r2SCAN meta-GGA run on amorphous gallium zinc oxide with an atomic Ga:Zn ratio of 2:1, O atom (bonded to 2 Ga; 3.48 Å from the defect) at interstitial H (charge -1; as a hydroxyl; nearest metals Ga at 2.5 Å, Ga at 2.5 Å, Ga at 2.6 Å, Ga at 3.0 Å and Ga at 3.1 Å) (remark: not checked against measurements; a learned potential made the glass; metals trap two of the electrons; includes a lasting rearrangement of the glass; without the cell's charged background, about 0.2 eV higher per unit of positive charge; with the core hole its sign may differ) finished: O 1s XPS binding energy shift (initial-state approximation) referenced to the mean of all O sites in the defect-free film = -0.50 eV, initial-state O 1s core-level binding energy shift relative to the same atom in the defect-free structure = -0.02 eV
r2SCAN meta-GGA run on amorphous indium gallium oxide with an atomic In:Ga ratio of 1:2, O atom (bonded to 1 In and 2 Ga; 3.31 Å from the defect) at interstitial H (charge -1; as H on metal; nearest metals Ga at 1.8 Å, In at 2.0 Å, In at 2.7 Å, Ga at 3.2 Å and In at 3.4 Å) (remark: not checked against measurements; a learned potential made the glass; usually not the lowest form at this charge; without the cell's charged background, about 0.2 eV higher per unit of positive charge; with the core hole its sign may differ) finished: O 1s XPS binding energy shift (initial-state approximation) referenced to the mean of all O sites in the defect-free film = 0.42 eV, initial-state O 1s core-level binding energy shift relative to the same atom in the defect-free structure = -0.03 eV
r2SCAN meta-GGA run on amorphous indium gallium oxide with an atomic In:Ga ratio of 2:1, O atom (bonded to 3 In and 1 Ga; 3.52 Å from the defect) at interstitial H (charge -1; as a hydroxyl; nearest metals Ga at 2.5 Å, In at 2.7 Å, In at 2.8 Å, In at 3.0 Å and In at 3.1 Å) (remark: not checked against measurements; a learned potential made the glass; it may ionize in a larger cell; metals trap two of the electrons, and in HSE06 such forms are almost never as stable as charge +1; includes a lasting rearrangement of the glass; without the cell's charged background, about 0.2 eV higher per unit of positive charge; with the core hole its sign may differ) finished: O 1s XPS binding energy shift (initial-state approximation) referenced to the mean of all O sites in the defect-free film = 0.45 eV, initial-state O 1s core-level binding energy shift relative to the same atom in the defect-free structure = 0.11 eV
r2SCAN meta-GGA run on amorphous indium zinc oxide with an atomic In:Zn ratio of 2:1, O atom (of a hydroxyl; neighbours In at 2.19 Å (which has 6 O), In at 2.22 Å (6 O), In at 2.25 Å (6 O); H at 1.012 Å; 1.01 Å from the defect) at interstitial H (charge +1; as a hydroxyl; nearest metals In at 2.6 Å, In at 2.7 Å, In at 2.8 Å, In at 2.9 Å and In at 3.0 Å) (remark: not checked against measurements; a learned potential made the glass; without the cell's charged background, about 0.2 eV higher per unit of positive charge; with the core hole its sign may differ) finished: O 1s XPS binding energy shift (initial-state approximation) referenced to the mean of all O sites in the defect-free film = 0.59 eV, initial-state O 1s core-level binding energy shift relative to the same atom in the defect-free structure = 0.61 eV